r2SCAN+rVV10 shifted to the HSE06 gap predicts that C2H8Br2Si2 (Pbca) has a refractive index in the long-wavelength limit of 1.72, an electronic dielectric constant of 2.97, an index of refraction at 589 nm of 1.75, a birefringence in the long-wavelength limit of 0.135, a birefringence value (Δn) at λ = 589 nm of 0.146 and an Abbe number (ν$_{d}$) of 40.
r2SCAN+rVV10 shifted to the HSE06 gap predicts that Fr2H2Po (C2/c) has a refractive index in the long-wavelength limit of 2.08, an electronic dielectric constant of 4.34, an index of refraction at 589 nm of 2.27, a birefringence in the long-wavelength limit of 0.021, a birefringence value (Δn) at λ = 589 nm of 0.029 and an Abbe number (ν$_{d}$) of 6.5.
r2SCAN shifted to the HSE06 gap predicts that RaZnH4 (Pnma) has a refractive index in the long-wavelength limit of 1.95, an electronic dielectric constant of 3.80, an index of refraction at 589 nm of 2.01, a birefringence in the long-wavelength limit of 0.021, a birefringence value (Δn) at λ = 589 nm of 0.024 and an Abbe number (ν$_{d}$) of 21.
r2SCAN+U shifted to the HSE06 gap gives cubic Sr$_{2}$LuFeO$_{6}$ (strontium lutetium iron oxide) (Fm$\bar{3}$m) a refractive index in the long-wavelength limit of 2.48, an electronic dielectric constant of 6.13, an index of refraction at 589 nm of 2.79, a direct absorption onset at α = 1 μm⁻¹ of 2.73 eV, a calculated absorption onset energy minus bandgap of 0.20 eV and a direct absorption onset at α = 10 μm⁻¹ of 2.86 eV.
r2SCAN shifted to the HSE06 gap gives NaNb3O8 (Pmmn) a refractive index in the long-wavelength limit of 2.01, an electronic dielectric constant of 4.05, an index of refraction at 589 nm of 2.07, a birefringence in the long-wavelength limit of 0.105, a birefringence value (Δn) at λ = 589 nm of 0.112 and an Abbe number (ν$_{d}$) of 27.
r2SCAN shifted to the HSE06 gap predicts that orthorhombic ZnSeO$_{4}$ (zinc selenate) (Pnma) has a refractive index in the long-wavelength limit of 1.80, an electronic dielectric constant of 3.24, an index of refraction at 589 nm of 1.83, a birefringence in the long-wavelength limit of 0.027, a birefringence value (Δn) at λ = 589 nm of 0.026 and an Abbe number (ν$_{d}$) of 45.
r2SCAN+rVV10 shifted to the HSE06 gap predicts that triclinic C$_{13}$H$_{13}$Br$_{3}$O$_{3}$ (P$\bar{1}$) has a refractive index in the long-wavelength limit of 1.71, an electronic dielectric constant of 2.92, an index of refraction at 589 nm of 1.73, a birefringence in the long-wavelength limit of 0.059, a birefringence value (Δn) at λ = 589 nm of 0.063 and an Abbe number (ν$_{d}$) of 44.
r2SCAN+rVV10 shifted to the HSE06 gap gives C22H30O6S2 (P-1) a refractive index in the long-wavelength limit of 1.76, an electronic dielectric constant of 3.11, an index of refraction at 589 nm of 1.87, a birefringence in the long-wavelength limit of 0.320, a birefringence value (Δn) at λ = 589 nm of 0.537 and a direct absorption onset at α = 1 μm⁻¹ of 2.78 eV.
r2SCAN+rVV10 shifted to the HSE06 gap gives Tl4NpS4 (C2/m) a refractive index in the long-wavelength limit of 2.80, an electronic dielectric constant of 7.82, an index of refraction at 589 nm of 3.19, a birefringence in the long-wavelength limit of 0.050, a birefringence value (Δn) at λ = 589 nm of 0.066 and a direct absorption onset at α = 1 μm⁻¹ of 2.12 eV.
r2SCAN shifted to the HSE06 gap predicts that rhombohedral BaB$_{2}$TeO$_{6}$ (R$\bar{3}$) has a refractive index in the long-wavelength limit of 1.97, an electronic dielectric constant of 3.89, an index of refraction at 589 nm of 2.04, a birefringence in the long-wavelength limit of 0.118, a birefringence value (Δn) at λ = 589 nm of 0.151 and an Abbe number (ν$_{d}$) of 18.
r2SCAN+U shifted to the HSE06 gap predicts that rhombohedral Ni$_{2}$Fe$_{3}$V(PO$_{4}$)$_{6}$ (R3) has a refractive index in the long-wavelength limit of 1.93, an electronic dielectric constant of 3.72, an index of refraction at 589 nm of 2.06, a birefringence in the long-wavelength limit of 0.006, a birefringence value (Δn) at λ = 589 nm of 0.044 and a direct absorption onset at α = 1 μm⁻¹ of 2.71 eV.
r2SCAN shifted to the HSE06 gap predicts that monoclinic Ca$_{2}$LuBiO$_{6}$ (calcium lutetium bismuth oxide) (P2$_{1}$/c) has a refractive index in the long-wavelength limit of 2.01, an electronic dielectric constant of 4.05, an index of refraction at 589 nm of 2.07, a birefringence in the long-wavelength limit of 0.018, a birefringence value (Δn) at λ = 589 nm of 0.019 and an Abbe number (ν$_{d}$) of 22.
r2SCAN+rVV10 shifted to the HSE06 gap predicts that triclinic C$_{6}$H$_{4}$BF$_{3}$N$_{2}$Se (P$\bar{1}$) has a refractive index in the long-wavelength limit of 1.91, an electronic dielectric constant of 3.64, an index of refraction at 589 nm of 2.06, a birefringence in the long-wavelength limit of 0.736, a birefringence value (Δn) at λ = 589 nm of 0.969 and an Abbe number (ν$_{d}$) of 6.0.
r2SCAN shifted to the HSE06 gap + spin-orbit coupling predicts that tetragonal AgGaAt$_{4}$ (I$\bar{4}$) has a refractive index in the long-wavelength limit of 2.48, an electronic dielectric constant of 6.14, an index of refraction at 589 nm of 2.89, a birefringence in the long-wavelength limit of 0.018, a birefringence value (Δn) at λ = 589 nm of 0.065 and a direct absorption onset at α = 1 μm⁻¹ of 1.51 eV.
r2SCAN shifted to the HSE06 gap predicts that Cs2SrPu2O7 (I4/mmm) has a refractive index in the long-wavelength limit of 2.04, an electronic dielectric constant of 4.16, an index of refraction at 589 nm of 2.12, a birefringence in the long-wavelength limit of 0.071, a birefringence value (Δn) at λ = 589 nm of 0.055 and a direct absorption onset at α = 1 μm⁻¹ of 2.76 eV.
r2SCAN+rVV10 shifted to the HSE06 gap predicts that orthorhombic BaZnGeSe$_{4}$ (Ama2) has a refractive index in the long-wavelength limit of 2.40, an electronic dielectric constant of 5.75, an index of refraction at 589 nm of 2.55, a birefringence in the long-wavelength limit of 0.172, a birefringence value (Δn) at λ = 589 nm of 0.214 and a direct absorption onset at α = 1 μm⁻¹ of 3.12 eV.